Calculated properties

the gas-phase ion-pair formation e⁻ + SnO → Sn⁺ + O⁻ + e⁻
functional: r2SCAN-D4//ωB97X-D3(BJ)
remark: not checked against measurements
thermodynamic threshold (T = 0 K): 11.20 eV

the gas-phase dissociative ionization e⁻ + ReBr5 → ReBr4 + Br⁺ + 2 e⁻
functional: B2GP-PLYP-D3(BJ)//ωB97X-D3(BJ)
remark: not checked against measurements
thermodynamic threshold (T = 0 K): 13.98 eV

gas-phase dissociative electron attachment e⁻ + Hacnac → CH3NHC(CH3)CHCO⁻ + CH3, parent molecule: 4-methylamino-3-penten-2-one
functional: PBE0-D3(BJ)//ωB97X-D3(BJ)
remark: not checked against measurements; a ground state's spin is unsure
thermodynamic threshold (T = 0 K): 3.75 eV

electron-impact cracking of ReO(NH₂) gas to Re(NH₂)⁺ + O + 2e⁻
functional: PBE0-D3(BJ)//ωB97X-D3(BJ)
remark: not checked against measurements
thermodynamic threshold (T = 0 K): 13.71 eV